First-principles data

Within r2SCAN+rVV10, a surface W atom (bonded to 2 O and 10 W, and to N of the adsorbate; 1.1 Å below the adsorbate-free surface's top heavy atom) beside the adsorbed product of the step NH3 → NH2* + H* (NH3 dissociates at a bond to H) on W(110)-(2×1) with 0.5 ML of O in threefold hollow sites (0.88 nm⁻² coverage) (remark: the product may have lower forms) is found to have a shortest bond length W-O of 2.05 Å, a longest bond length W-O of 2.13 Å, a shortest bond length W-W of 2.64 Å, a longest bond length W-W of 3.22 Å and a bond length W-N (to the adsorbate) of 2.15 Å.